- KTaF6 (potassium hexafluorotantalate) (space group Fm-3m): PBEsol (remark: doubtful) conduction-band effective mass 7.33 m0
- Sn2TiS2Se4 (space group P-3m1): TASK computed band gap 0.45 eV
- Nb2Mo3Si (space group Cmmm): HSE06 volume 15.6 Å³/atom
- Ba6Sr2MgCa3 (space group Imm2), -0.75% uniaxial strain along [100]: HSE06 computed band gap 0.00 eV